SiGe (P-3m1, No. 164) by PET-MAD-S 1.6 (machine-learned potential) → volume 21 A^3/atom